DFT results

With r2SCAN+rVV10, we obtain for the (102) surface of BaCdSbF (P4/nmm) (ending in CdF over Sb) a surface energy σ of 0.55 J/m2. With r2SCAN, we obtain for a Li16N8OTa2(10-17) slab (R-3, #148) (N (out of LiTaN2) termination above Li, half a plane of Li, half a plane of Li, N, LiTaN (out of LiTaN2) and 2 Li) a surface energy σ of 1.18 J/m2. Calculations on a Ca2OP2Sr2(103) slab (I4/mmm, #139) (half a plane of Sr2Ca termination above P) with r2SCAN yield a surface energy σ of 1.01 J/m2. Calculations on a C3Ca3Cl2(010) slab (Cmcm, #63) (half a plane of Cl termination above Cl) with r2SCAN yield a surface energy σ of 0.64 J/m2. Calculations on the (101) surface of As2SeS2 (P21/c) (ending in AsSeS over As2S2) with r2SCAN+rVV10 yield a surface energy σ of 0.34 J/m2. With r2SCAN, we obtain for the (110) surface of Li2Ti6O13 (C2/m) (ending in O over O and TiO) a surface energy σ of 0.70 J/m2. With r2SCAN, we obtain for a Ga3Mn(100) slab (P42/mnm, #136) (half a plane of Ga termination above Mn) a surface energy σ of 1.11 J/m2. Calculations on a Ge5Te6(010) slab (C2/m, #12) (half a plane of GeTe2 termination above Ge) with r2SCAN+rVV10 yield a surface energy σ of 0.34 J/m2.